First-principles data

HfSnO₃ (R3̄, No. 148) / r2SCAN+rVV10 / total magnetic moment per atom 0.00 μ_B/atom